Simulation summary

Calculations on Zr<sub>3</sub>NiIr<sub>2</sub>Ga<sub>2</sub>Al in Amm2 with r2SCAN meta-GGA yield a density of states at the Fermi level of 0.42 per eV per atom.
Calculations on Ba<sub>8</sub>BiP<sub>4</sub> in C2/m with r2SCAN+rVV10 yield a density of states at the Fermi level of 0.18 per eV per atom.
With r2SCAN meta-GGA, we obtain for ErIrSi in Pnma a density of states at the Fermi level of 0.31 per eV per atom.
With r2SCAN meta-GGA, we obtain for CaAgAu2Al2 in P-3m1 a density of states at the Fermi level of 0.34 per eV per atom.
With r2SCAN meta-GGA, we obtain for Ba2Sr2Cu in P4/mmm a density of states at the Fermi level of 0.91 per eV per atom.
Calculations on Nb<sub>9</sub>Te<sub>8</sub> in P1 with r2SCAN meta-GGA yield a density of states at the Fermi level of 0.50 per eV per atom.
With r2SCAN meta-GGA, we obtain for Sr<sub>4</sub>Au<sub>9</sub>In<sub>13</sub> in P-6m2 a density of states at the Fermi level of 0.41 per eV per atom.
With r2SCAN meta-GGA, we obtain for Mg<sub>14</sub>SnBi in Amm2 a density of states at the Fermi level of 0.37 per eV per atom.
With r2SCAN meta-GGA, we obtain for Ni5CuB2 in Immm a density of states at the Fermi level of 0.40 per eV per atom.
Calculations on HfPd<sub>2</sub>Au<sub>4</sub> in C2/m with r2SCAN meta-GGA yield a density of states at the Fermi level of 0.21 per eV per atom.
Calculations on Li<sub>3</sub>Ac<sub>2</sub>InPb<sub>4</sub> in P-4m2 with r2SCAN meta-GGA yield a density of states at the Fermi level of 0.13 per eV per atom.
With r2SCAN+rVV10, we obtain for CsRb<sub>2</sub>Ag<sub>2</sub>Cl<sub>7</sub> in I4/mmm a density of states at the Fermi level of 0.18 per eV per atom.
Calculations on MgZr2Cu2 in P4/mbm with r2SCAN meta-GGA yield a density of states at the Fermi level of 0.76 per eV per atom.
With r2SCAN meta-GGA, we obtain for TaAlSi in Fdd2 a density of states at the Fermi level of 0.29 per eV per atom.
Calculations on Ca<sub>4</sub>NiZn<sub>3</sub> in Pmm2 with r2SCAN meta-GGA yield a density of states at the Fermi level of 0.67 per eV per atom.
Calculations on MnRh6Al5 in Cmmm with r2SCAN meta-GGA yield a density of states at the Fermi level of 0.15 per eV per atom.